4H-carborundum, As substitutional on Si complexed with the F interstitial, in its lowest form at each charge
functional: DD-r²SCAN
remark: the pair may not be bound; not checked against measurements
V_rel (q = +2, EF = VBM): 11.9 Å³
relaxation volume at charge +2, Fermi level at the bottom of the conduction band: 12.9 Å³
gradient of formation energy against tensile biaxial strain, (001) plane, charge +2, p-type limit (EF at VBM): -181 meV/%
dE_f/dε for uniaxial stress ∥ [100] (ε > 0 in tension, q = +2, EF = E_VBM, min. over orientations): -73 meV/%
strain coefficient of the formation energy (tension positive) for uniaxial loading along [100] with free lateral relaxation, most positive over orientations, charge +2, Fermi level at EV: -70 meV/%

monoclinic HfO2 [P21/c], N on O's site next to a vacancy of O, in its lowest form at each charge
functional: DD-r²SCAN
remark: not checked against measurements
relaxation volume in charge state 0: 0.7 Å³

zinc-blende SiGe [F-43m], Sn interstitial, an ordered alloy, in the lowest form on its migration path
functional: HSE06
remark: a rival form or path lies close; not checked against measurements
relaxation volume in charge state 0: 27.9 Å³

hexagonal La2O3 [P-3m1], vacancy of La next to a vacancy of O, in its lowest form at each charge
functional: HSE06
remark: not checked against measurements
V_rel (q = -2, EF = VBM): 9.1 Å³
relaxation volume at charge -2, Fermi level at the bottom of the conduction band: 7.4 Å³

beta-Si3N4 [P63/m], Mn on Si's site, in its lowest form at each charge
functional: HSE06
remark: not checked against measurements
V_rel (q = -1, EF = VBM): 7.6 Å³
relaxation volume at charge -1, Fermi level at the bottom of the conduction band: 5.4 Å³

c-boron nitride, N-on-B antisite, in its lowest form at each charge
functional: DD-r²SCAN
remark: not checked against measurements
V_rel (q = +2, EF = VBM): -0.1 Å³
relaxation volume at charge +2, Fermi level at the bottom of the conduction band: 1.1 Å³
gradient of formation energy against tensile biaxial strain, (001) plane, charge +2, p-type limit (EF at VBM): 5 meV/%
dE_f/dε (uniaxial stress ∥ [110], tensile ε > 0, q = +2, EF = E_VBM): 3 meV/%

hexagonal close-packed elemental ruthenium, substitutional Mo
functional: PBEsol
remark: this method missed its lab check
V_rel: 1.8 Å³
dE_f/dε for biaxial strain in the (001) plane, tension positive: -51 meV/%
formation energy change per unit tensile strain under [100] uniaxial stress: -19 meV/%

hafnium zirconate (HfZrO₄) [Pc], Cu interstitial, an ordered alloy, in the lowest form on its migration path
functional: HSE06
remark: a rival form or path lies close; not checked against measurements
V_rel (q = +1, EF = VBM): 9.3 Å³
relaxation volume at charge +1, Fermi level at the bottom of the conduction band: 11.1 Å³

diamond cubic elemental silicon, Hf interstitial, in its lowest form at each charge
functional: DD-r²SCAN
remark: the spin is unsure
V_rel (q = +2, EF = VBM): 16.3 Å³
relaxation volume at charge +2, Fermi level at the bottom of the conduction band: 10.8 Å³
gradient of formation energy against tensile biaxial strain, (001) plane, charge +2, p-type limit (EF at VBM): -127 meV/%
dE_f/dε for uniaxial stress ∥ [110] (ε > 0 in tension, q = +2, EF = E_VBM, min. over orientations): -66 meV/%
strain coefficient of the formation energy (tension positive) for uniaxial loading along [110] with free lateral relaxation, most positive over orientations, charge +2, Fermi level at EV: -53 meV/%

cubic boron monoarsenide [F-43m], As-on-B antisite complexed with the H interstitial, in its lowest form at each charge
functional: HSE06
remark: not checked against measurements
relaxation volume in charge state 0: 19.8 Å³
slope of the defect formation energy versus biaxial strain in the (001) plane (tensile positive) for charge state 0: -275 meV/%
rate of change of the formation energy with uniaxial-stress tensile strain along [110], q = 0, lowest value over orientations: -150 meV/%
maximum ∂E_form/∂ε over orientations, uniaxial tension along [110] with lateral relaxation, charge state 0: -120 meV/%

Ru2Si [Pnma], Ru on Si's site paired with interstitial Si, lowest such form found
functional: r2SCAN
defect relaxation volume (96-site supercell): 20.2 Å³
Q_Bader(Ru), antisite: 0.01 e
Bader net charge of the silicon interstitial: 1.33 e

rutile GeO2 [P42/mnm], interstitial Mn, in the lowest form on its migration path
functional: HSE06
remark: not checked against measurements
V_rel (q = +3, EF = VBM): 20.3 Å³
relaxation volume at charge +3, Fermi level at the bottom of the conduction band: 45.6 Å³

Al₃Lu [Pm-3m], N interstitial
functional: r2SCAN
defect relaxation volume (216-site supercell): 6.5 Å³
shortest defect–Al distance: 2.03 Å
QTAIM charge of the N defect atom: -2.68 e

C54-titanium disilicide, P substitutional on Ti
functional: r2SCAN
remark: not checked against measurements
V_rel: 5.1 Å³
dE_f/dε for biaxial strain in the (001) plane, tension positive: -71 meV/%
formation energy change per unit tensile strain under [100] uniaxial stress: 42 meV/%

monoclinic zirconium(IV) oxide, F substitutional on O complexed with the F interstitial, in its lowest form at each charge
functional: HSE06
remark: not checked against measurements
V_rel (q = +1, EF = VBM): 3.4 Å³
relaxation volume at charge +1, Fermi level at the bottom of the conduction band: 2.8 Å³

ScAl [Pm-3m], Al-on-Sc antisite
functional: r2SCAN
defect relaxation volume (216-site supercell): -5.5 Å³
shortest defect–Al distance: 2.83 Å
QTAIM charge of the Al defect atom: -0.22 e

quartz (silicon(IV) oxide) [P3₂21], B substitutional on Si complexed with a F substitutional on O, in its lowest form at each charge
functional: DD-r²SCAN
remark: not checked against measurements
relaxation volume in charge state 0: -6.7 Å³
slope of the defect formation energy versus biaxial strain in the (001) plane (tensile positive) for charge state 0: 33 meV/%
rate of change of the formation energy with uniaxial-stress tensile strain along [100], q = 0, lowest value over orientations: -1 meV/%
maximum ∂E_form/∂ε over orientations, uniaxial tension along [100] with lateral relaxation, charge state 0: 41 meV/%

hafnium(IV) silicate (HfSiO₄) [I4₁/amd], Ge substitutional on Hf, in its lowest form at each charge
functional: HSE06
remark: not checked against measurements
relaxation volume in charge state 0: -8.6 Å³
slope of the defect formation energy versus biaxial strain in the (001) plane (tensile positive) for charge state 0: 311 meV/%
rate of change of the formation energy with uniaxial-stress tensile strain along [100], q = 0, lowest value over orientations: 131 meV/%
maximum ∂E_form/∂ε over orientations, uniaxial tension along [100] with lateral relaxation, charge state 0: 164 meV/%

beta-gallium sesquioxide, Sb substitutional on Ga, in its lowest form at each charge
functional: r2SCAN
remark: not checked against measurements
relaxation volume in charge state 0: 15.1 Å³
slope of the defect formation energy versus biaxial strain in the (001) plane (tensile positive) for charge state 0: -254 meV/%
formation energy change per unit tensile strain under [100] uniaxial stress, defect charge 0: -53 meV/%

hexagonal gallium mononitride, Be interstitial, in the lowest form on its migration path
functional: HSE06
remark: a rival form or path lies close; not checked against measurements
V_rel (q = +2, EF = VBM): 7.1 Å³
relaxation volume at charge +2, Fermi level at the bottom of the conduction band: 19.3 Å³

Zr2Si [I4/mcm], interstitial Si
functional: r2SCAN
defect relaxation volume (192-site supercell): 22.7 Å³
shortest defect–Zr distance: 2.33 Å

ruthenium monoaluminide (RuAl) [Pm-3m], Fᵢ diffusion, at the highest saddle for diffusion in three dimensions, F next to 3 Al and 2 Ru
functional: r2SCAN
remark: rough, from a coarse k-mesh
V_rel: 15.4 Å³

α-aluminum(III) oxide, Cl substitutional on O complexed with the H interstitial, in its lowest form at each charge
functional: DD-r²SCAN
remark: not checked against measurements
V_rel (q = +2, EF = VBM): 16.3 Å³
relaxation volume at charge +2, Fermi level at the bottom of the conduction band: 32.4 Å³
gradient of formation energy against tensile biaxial strain, (001) plane, charge +2, p-type limit (EF at VBM): -181 meV/%
dE_f/dε for uniaxial stress ∥ [100] (ε > 0 in tension, q = +2, EF = E_VBM, min. over orientations): -105 meV/%
strain coefficient of the formation energy (tension positive) for uniaxial loading along [100] with free lateral relaxation, most positive over orientations, charge +2, Fermi level at EV: -41 meV/%

bixbyite In2O3 [Ia-3], F on O's site next to N on O's site, in its lowest form at each charge
functional: DD-r²SCAN
remark: not checked against measurements
V_rel (q = +1, EF = VBM): 4.6 Å³
relaxation volume at charge +1, Fermi level at the bottom of the conduction band: 10.3 Å³

wurtzite ZnO [P63mc], Ru on Zn's site, in its lowest form at each charge
functional: HSEsol
remark: not checked against measurements
V_rel (q = +2, EF = VBM): 9.7 Å³
relaxation volume at charge +2, Fermi level at the bottom of the conduction band: 14.4 Å³
gradient of formation energy against tensile biaxial strain, (001) plane, charge +2, p-type limit (EF at VBM): -168 meV/%
dE_f/dε (uniaxial stress ∥ [100], tensile ε > 0, q = +2, EF = E_VBM): -46 meV/%

cubic diamond (carbon), substitutional O complexed with interstitial C, in its lowest form at each charge
functional: HSE06
relaxation volume in charge state 0: 9.6 Å³
minimum dE_f/dε over defect orientations for biaxial tensile strain in the (001) plane, charge state 0: -498 meV/%
max. slope of formation energy vs. (001) biaxial tensile strain across orientational variants of the defect, charge 0: -496 meV/%
rate of change of the formation energy with uniaxial-stress tensile strain along [110], q = 0, lowest value over orientations: -451 meV/%
maximum ∂E_form/∂ε over orientations, uniaxial tension along [110] with lateral relaxation, charge state 0: -42 meV/%

diamond-cubic germanium, substitutional Zn, in its lowest form at each charge
functional: DD-r²SCAN
V_rel (q = -2, EF = VBM): 1.9 Å³
relaxation volume at charge -2, Fermi level at the bottom of the conduction band: -13.6 Å³
gradient of formation energy against tensile biaxial strain, (001) plane, charge -2, p-type limit (EF at VBM): -11 meV/%
dE_f/dε (uniaxial stress ∥ [110], tensile ε > 0, q = -2, EF = E_VBM): -5 meV/%

nickel disilicide (NiSi₂) [Fm-3m], Cl interstitial
functional: r2SCAN
remark: the real crystal may never be dilute in its defects; a host atom left its site as it relaxed; may depend on the cell's size
defect relaxation volume (192-site supercell): 28.4 Å³
shortest defect–Ni distance: 2.07 Å
QTAIM charge of the Cl defect atom: -1.02 e

periclase (magnesium monoxide), N substitutional on O, in its lowest form at each charge
functional: HSE06
remark: not checked against measurements
relaxation volume in charge state 0: 3.1 Å³

hexagonal close-packed titanium, substitutional P
functional: PBEsol
remark: this method missed its lab check
V_rel: -9.5 Å³
dE_f/dε for biaxial strain in the (001) plane, tension positive: 77 meV/%
formation energy change per unit tensile strain under [100] uniaxial stress: 22 meV/%

wurtzite aluminium nitride [P6₃mc], B substitutional on Al complexed with interstitial N, in its lowest form at each charge
functional: HSE06
remark: the spin is unsure; not checked against measurements
V_rel (q = +1, EF = VBM): 1.1 Å³
relaxation volume at charge +1, Fermi level at the bottom of the conduction band: 8.1 Å³
gradient of formation energy against tensile biaxial strain, (001) plane, charge +1, p-type limit (EF at VBM): 17 meV/%
dE_f/dε for uniaxial stress ∥ [100] (ε > 0 in tension, q = +1, EF = E_VBM, min. over orientations): -38 meV/%
strain coefficient of the formation energy (tension positive) for uniaxial loading along [100] with free lateral relaxation, most positive over orientations, charge +1, Fermi level at EV: 95 meV/%

disilicon dinitride oxide (Si₂N₂O) [Cmc2₁], O-on-N antisite complexed with a N-site vacancy, in its lowest form at each charge
functional: DD-r²SCAN
remark: not checked against measurements
V_rel (q = -2, EF = VBM): 7.4 Å³
relaxation volume at charge -2, Fermi level at the bottom of the conduction band: -12.8 Å³
gradient of formation energy against tensile biaxial strain, (001) plane, charge -2, p-type limit (EF at VBM): -118 meV/%
dE_f/dε (uniaxial stress ∥ [100], tensile ε > 0, q = -2, EF = E_VBM): -29 meV/%